| Compound | Symmetry | System | Theory | Density of states within about 0.4 eV of the Fermi level [states/eV per atom] |
|---|---|---|---|---|
| PdNb₂S₄Se₂ | C2/m | Al(Pd) defect, substitution level 1/5 | TM | 0.166 |
| Ta6MoC7 | C2/m | - | SG4 | 0.335 |
| TaRh | P2₁/m | W(Ta) defect, substitution level 1/16 | SOGGA | 0.732 |
| Sc₂As | P4/nmm | - | HSE06 hybrid DFT | 0.542 |